First-principles data

Compound  Space group  Functional  Electronic dielectric constant  experiment
orthorhombic PbCuAsS₃  No. 31  HSE06+D3  8.28  -
cubic strontium fluoride  -  RPBE  2.16  electronic permittivity 2.07 (fluorite, 80 K)